* NaTbSiS4 (space group P21/m, No. 11): HSE06 (remark: 4f levels left out) computed electronic band gap 3.3 eV
* InRuSbO6 (space group P42nm, No. 102): r2SCAN pressure derivative of the band gap -0.3 meV/GPa, computed band gap volume deformation potential 0.07 eV, computed aV (lowest direct gap) -0.10 eV, d ln M/d ln V 0.19, hydrostatic bulk modulus 212 GPa